K2RbH3 (space group P-3m1)
functional: DFT-r2SCAN
closest K–H contact distance: 2.85 angstrom
closest Rb–H contact distance: 2.95 angstrom